DFT results

Compound & Space group & Functional & Result \\
\hline
In2Ti2O7 & C2/m & r2SCAN meta-GGA & density 4.82 g/cm³; energy above competing phases 33 meV/atom; cohesive energy 5.72 eV/atom \\
MnCo3 & P4/mmm & r2SCAN meta-GGA & density 8.35 g/cm³; energy above competing phases -12 meV/atom; cohesive energy 4.48 eV/atom; states at Fermi level 0.47 per eV per atom \\